Calculated properties

near-interfacial Si_i defect in a SiO2/Si3N4 stack, 1.8 Å into the amorphous SiO2 from interface 1, bonded to 1 N + 2 O + 1 Si at charge +2, bonded to 2 O + 2 Si at charge 0 / TASK (remark: one site in one model; shallow levels aren't counted; includes a wider rearrangement of the stack; the defect moves or rebonds away from this site) / preferred charge state for a Fermi level at the valence band top of amorphous Si3N4: 2 e / equilibrium charge state at E_F = E_C in a-Si3N4: 0.00 e